Computed values

| formula | case | functional | remark | mean Bader net atomic charge on aluminum [e] | mean Bader net atomic charge on hafnium [e] | mean Bader net atomic charge on tungsten [e] | mean Bader net atomic charge on oxygen [e] |
|---|---|---|---|---|---|---|---|
| tetragonal (P42/nmc) HfO2 co-doped with 12.5 at.% Al and 6.25 at.% W (cation basis) | zero external stress, random alloy modelled by one Hf26Al4W2O64 SQS | r2SCAN+rVV10 | the tetragonal cell is distorted, and is tetragonal only on average | 2.59 | 2.73 | 3.13 | -1.37 |